Calculated properties

crystal  space group  case  theory  remark  result  lab value
InAl<sub>2</sub>GaAs<sub>3</sub>Sb  #1  58% unlike-species pairs, P1 ordering  DFT (LDA)  doubtful: it includes the strain energy of another functional's geometry  energy per atom referenced to the Cm-ordered phase with 54% unlike pairs 0.517 meV/atom  -
SrAl2TiO6  P4/mmm  on the lattice of SrAl2HfO6  PBE+U  -  computed minimum direct band gap 1.025 eV  -
Sr<sub>2</sub>TiTaO<sub>6</sub>  #123  -  SCAN  -  density of states within about 0.2 eV of the Fermi energy 0.204 states/eV per atom  -
CoSbO<sub>4</sub>  #119  -1.6% biaxial strain parallel to (100)  DFT (LDA)  doubtful  magnetization M 0.1 μB/atom  -
Zn<sub>8</sub>S<sub>7</sub>Se  #6  +1.5% [010] uniaxial strain  Stillinger-Weber (force field)  -  volume per atom 20 Å^3/atom  -
Pt<sub>3</sub>NiAl<sub>4</sub>  #146  +2% [1-100] uniaxial strain  DFT (PBEsol)  -  ΔE vs. the undeformed cell 3.506 meV/atom; uniaxial stress (tension positive) 4.063 GPa  -
BaCaVO<sub>4</sub>  #107  -1.5% biaxial strain parallel to (100)  DFT (PBEsol)  -  near-E<sub>F</sub> spin polarization 83.34 %; largest atomic spin magnetic moment 0.724 Bohr magnetons; ΔE vs. the undeformed cell 4.583 meV/atom; average of the two in-plane principal stresses (tension taken as positive) -3.583 GPa  -
CuO  #186  -  DFT (PBE)  -  ρ 5.700 g/cc; average distance from each atom to its closest neighbor 1.954 Å; unit-cell parameter a 3.184 Å; c-axis lattice parameter 15.84 Å; ⟨d⟩ from the Cu site to its 4 NNs 1.960 Å  CuO (tenorite, C2/c): density = 6.4 g/cm³
Ti<sub>2</sub>N<sub>2</sub>ClBr  #25  (001) in-plane biaxial strain of +1.5%, no out-of-plane cell relaxation  MACE-MPA-0+D3(BJ) (machine-learned potential)  -  frequency of the lowest Γ-point optical mode (negative values denote imaginary frequencies) 80.87 1/cm  -
CoPbH3  Cmcm  +1.2% biaxial strain in the (010) plane  rVV10  -  volume per atom 12 Å^3/atom  -
CoIr<sub>2</sub>Si<sub>6</sub>  #71  -  DFT (PBE)  -  density of states within about 0.2 eV of the Fermi energy 0.354 states/eV per atom  -
NaLiSb<sub>2</sub>F<sub>12</sub>  #166  -  DFT (PBE)  -  volume per atom 17 Å^3/atom  -